Simulation summary

an interstitial O atom near the interface of Al2O3 with GaN(0001) (5.9 Å into the GaN from interface 1, the Ga face, (0001), of GaN against Al2O3, bonded to 4 Ga at charge +2, bonded to 3 Ga + 1 N at charge 0) was studied in HSE (remark: one site in one model; includes a wider rearrangement of the stack; the defect moves or rebonds away from this site; this method missed its lab check), where its defect transition level above the valence band of GaN for charge +2 → +1, without lattice relaxation after the transition equals 2.38 eV, its relaxation energy after the vertical transition from charge +2 to +1 equals 0.87 eV, its defect transition level above the valence band of GaN for charge +1 → +2, without lattice relaxation after the transition equals 0.68 eV, its relaxation energy after the vertical transition from charge +1 to +2 equals 0.83 eV and its ΔQ (+2/+1) equals 2.4 amu^½ Å.
an interstitial H atom near the interface of Al2SiO5 with GaN(0001) (1.8 Å into the GaN from interface 1, the Ga face, (0001), of GaN against Al2SiO5, bonded to 1 N at charge +1, bonded to 1 Ga at charge -1) was studied in HSE (remark: one site in one model; a metastable level; the H stays a proton, with its electrons on the stack's own atoms; its depth differs with its charge; this method missed its lab check; includes rebonding), where its defect transition level above the valence band of GaN for charge -1 → 0, without lattice relaxation after the transition equals 0.26 eV, its relaxation energy after the vertical transition from charge -1 to 0 equals 1.81 eV and its ΔQ (0/-1) equals 6.7 amu^½ Å.